DFT results

With r2SCAN meta-GGA, we obtain for Ag$_{3}$Al (C2/m, No. 12) a shortest distance between two atoms of 2.842 Å.